r2SCAN predicts that Sr3Ag2Ga7 (R-3m) has a reflectance (λ = 450 nm) of 61 %, a reflectance (λ = 550 nm) of 67 %, a reflectance (λ = 633 nm) of 67 % and a reflectance (λ = 650 nm) of 67 %.
r2SCAN predicts that LaIn$_{2}$Ga intermetallic (P4/mmm) has a reflectance (λ = 450 nm) of 71 %, a reflectance (λ = 550 nm) of 74 %, a reflectance (λ = 633 nm) of 74 % and a reflectance (λ = 650 nm) of 74 %.
r2SCAN predicts that cobalt chromium nitride (CoCrN$_{2}$) (I-42d) has a reflectance (λ = 450 nm) of 42 %, a reflectance (λ = 550 nm) of 43 %, a reflectance (λ = 633 nm) of 41 % and a reflectance (λ = 650 nm) of 41 %.
r2SCAN gives calcium platinum silicide (Ca$_{2}$PtSi$_{3}$) (P6/mmm) a reflectance (λ = 450 nm) of 42 %, a reflectance (λ = 550 nm) of 39 %, a reflectance (λ = 633 nm) of 35 % and a reflectance (λ = 650 nm) of 35 %.